* La4N2O3 (space group C2/m): SevenNet-l3i5 (machine-learned potential) cell volume per atom 19 Å^3/atom
* Pd4Ag2AlZn (space group P4/mmm): optB86b-vdW cell volume per atom 15 Å^3/atom
* Heusler NbCo2Al: TM cell volume per atom 13 Å^3/atom
* ScPtCuGa (space group F-43m): DFT (r2SCAN) cell volume per atom 15 Å^3/atom